Computed values

1. titanium disilicide (space group No. 63), Vac_Ti-C_i pair: LAK + defect scattering theory (remark: not checked against measurements; only metastable, as the same atoms are lower as a pair) orientationally averaged specific residual resistivity (dilute limit) 63.9 μΩ cm per at.%
2. Al5W (space group P6322), interstitial C next to a vacancy of Al, vacancy on the 2d Al site: RPBE + defect scattering theory (remark: not checked against measurements; only the initial slope, as a whole at.% may add far less) orientationally averaged specific residual resistivity (dilute limit) 51.2 μΩ cm per at.%
3. Cu2Al3 (space group No. 164), Vac_Al-C_i pair, Al vacancy at Wyckoff 1a: r2SCAN + defect scattering theory (remark: not checked against measurements; only metastable, as the same atoms are lower as a pair) orientationally averaged specific residual resistivity (dilute limit) 39.9 μΩ cm per at.%, dρ_0,a/dc (c → 0) 36.1 μΩ cm per at.%, Δρ_0,c per at.% in the dilute limit 47.3 μΩ cm per at.%
4. Al6Re (space group No. 63), Vac_Al-O_i pair, vacancy on the 8f Al site, in a hole beside the vacant site: r2SCAN + defect scattering theory (remark: not checked against measurements; only the initial slope, as a whole at.% may add far less) orientationally averaged specific residual resistivity (dilute limit) 75.8 μΩ cm per at.%, dρ_0,a/dc (c → 0) 114 μΩ cm per at.%, b-axis residual resistivity per atomic percent in the dilute limit 57.5 μΩ cm per at.%, Δρ_0,c per at.% in the dilute limit 55.9 μΩ cm per at.%
5. Al2Ti (space group No. 65), Cl at a vacancy of Ti near Ti on Al's site, replacing one 4j Al atom, with the a axis shorter than b: PBEsol + defect scattering theory (remark: not checked against measurements) orientationally averaged specific residual resistivity (dilute limit) 90.3 μΩ cm per at.%
6. Ru2Al3 (space group No. 139), Vac_Al-O_i pair, Al vacancy at Wyckoff 2a: r2SCAN + defect scattering theory (remark: not checked against measurements; only metastable, as the same atoms are lower as a pair) orientationally averaged specific residual resistivity (dilute limit) 53.5 μΩ cm per at.%, dρ_0,a/dc (c → 0) 31.9 μΩ cm per at.%, Δρ_0,c per at.% in the dilute limit 96.8 μΩ cm per at.%
7. Ni2Al3 (space group No. 164), Vac_Al-O_i pair, V_Al at Wyckoff 2d: PBEsol + defect scattering theory (remark: not checked against measurements; only metastable, as the same atoms are lower as a pair) orientationally averaged specific residual resistivity (dilute limit) 28.9 μΩ cm per at.%
8. rhodium monosilicide (space group No. 62), rearranged configuration of C initially on the Rh site: LAK + defect scattering theory (remark: not checked against measurements; only the initial slope, as a whole at.% may add far less; a host atom left its site as it relaxed) orientationally averaged specific residual resistivity (dilute limit) 294 μΩ cm per at.%
9. Al3Lu (space group No. 221), Vac_Al-N_i pair: LAK + defect scattering theory (remark: not checked against measurements) dρ_0/dc (c → 0) 19.7 μΩ cm per at.%
10. LaSi2 (space group I41/amd), interstitial O next to a vacancy of Si: RPBE + defect scattering theory (remark: not checked against measurements) orientationally averaged specific residual resistivity (dilute limit) 31.7 μΩ cm per at.%
11. nickel monoaluminide (space group No. 221), rearranged configuration of C initially on the Al site: r2SCAN + defect scattering theory (remark: not checked against measurements; a host atom left its site as it relaxed) dρ_0/dc (c → 0) 11.4 μΩ cm per at.%